With r2SCAN+rVV10, we obtain for a C atom (bonded to 2 H, N and C; one of 2 alike) of intact adsorbed HNEt2 on hydroxylated monoclinic HfO2(-111), with 2.3 terminal OH and 2.3 bridging OH per nm² (coverage 0.76 per nm²) a minimum C–H bond length of 1.09 Å, a largest bonded C–H distance of 1.10 Å, a d(C–N) of 1.49 Å, a length of the C–C bond of 1.52 Å and a height above the topmost non-hydrogen atom of the adsorbate-free surface of 1.5 Å.